* non-crystalline HfO₂ with 6.7 surface OH groups per square nanometer, reaction [C8H17S]* + HfCp(NMe2)3 → NMe2* + [C8H17S]Hf(C5H5)(NMe2)2 (HfCp(NMe2)3 = (cyclopentadienyl)tris(dimethylamido)hafnium) at a full inhibitor layer of 1-octanethiol (bound by OctSH + OH* → C8H17S* + H2O; 4.2 per nm²), less one molecule per cell,, 1.19 nm² supercell: HSE06-D3(BJ)//r2SCAN+rVV10 (remark: not checked against measurements; one patch of a glass that a learned potential made) ΔE, separated reactants → adsorbed products -0.47 eV